DFT results

compound & system & theory & remark & ionization energy from the bulk VBM averaged over both surfaces [eV] \\
\hline
unsupported (112) nanosheet comprising 8 cationic layers of t-HfO2 (P42/nmc) & Miller indices refer to a 3.6 × 3.6 × 5.2 Å cell, 1×2 supercell, clean surfaces & r2SCAN+rVV10 & the same calculation in HSE06 missed its lab check; it may have no barrier to the lower form; only metastable; the k-mesh can miss a band edge & 7.19 \\